## TaW₃GeSi₇ (space group Cm, #8), +1.5% uniaxial strain along [010]
GGA-PBE results
energy relative to the unstrained structure: 2.470 meV atom⁻¹
uniaxial stress (+ tensile, − compressive): 3.787 GPa

## Al₂PAs (space group R3m, #160), +1.5% uniaxial strain along [11-20]
GFN1-xTB (tight binding) results
energy relative to the unstrained structure: 1.305 meV atom⁻¹
uniaxial stress (+ tensile, − compressive): 1.283 GPa